Calculated properties

monoclinic CsLiCd5O6 (space group Cm); DFT (r2SCAN); calculated minimum direct energy gap 1.19 eV
PbLuAgF6 (space group P-6); PBE0; calculated minimum direct energy gap 6.54 eV; ρ_calc 8.08 g cm⁻³
tetragonal KPbI3F2 (space group I4mm); hybrid DFT (HSE06); calculated minimum direct energy gap 2.34 eV
Zn2V2O7 (space group P-31m); r²SCAN+rVV10; calculated minimum direct energy gap 2.90 eV
rhombohedral K4BeSb2 (space group R-3m); hybrid DFT (HSE06); calculated minimum direct energy gap 1.69 eV
GdCl3 (space group P63/m); hybrid DFT (HSE06); calculated minimum direct energy gap 5.29 eV
triclinic K35F37 (space group P-1); hybrid DFT (HSE06); calculated minimum direct energy gap 2.80 eV
monoclinic CaMn4O8 (space group Cm); r²SCAN+U; calculated minimum direct energy gap 1.40 eV
orthorhombic NaCrO4 (space group Cmcm); hybrid DFT (HSE06); calculated minimum direct energy gap 2.11 eV
Lu2Cd2O5 (space group Cmcm); hybrid DFT (HSE06); calculated minimum direct energy gap 3.35 eV; ρ_calc 9.05 g cm⁻³
orthorhombic CaTcO3 (space group Pnma); hybrid DFT (HSE06); calculated minimum direct energy gap 2.64 eV; ρ_calc 5.36 g cm⁻³
tetragonal LaSeBr (space group P4/nmm); r²SCAN+rVV10; calculated minimum direct energy gap 2.84 eV